Computed values

Task: estimate the r2SCAN+rVV10 result for tricarbonyl(trimethylenemethane)ruthenium adsorbed on a full inhibitor layer of butylphosphonic acid (bound by BuPO3H2 → PC4H10O3* + ½ H2; 5.4 per nm²), less one molecule per cell, on bare W(110) (1.48 nm² cell) (remark: the reference layer relaxed to a lower form).
Answer: nearest-neighbour distance from the molecule's O to inhibitor H 2.52 Å, z(Ru, precursor) − z(top heavy atom, undisturbed layer) 1.9 Å and net Bader charge of the adsorbed molecule -0.06 e

Task: estimate the r2SCAN+rVV10 result for tricarbonyl(trimethylenemethane)ruthenium adsorbed on a full inhibitor layer of 1-hexyne (bound by BuCCH → C6H9* + ½ H2; 6.3 per nm²) on clean Ru(0001) (slab cell with a surface area of 1.57 nm²).
Answer: nearest-neighbour distance from the molecule's O to inhibitor H 2.69 Å, z(Ru, precursor) − z(top heavy atom, undisturbed layer) 3.8 Å and net Bader charge of the adsorbed molecule -0.01 e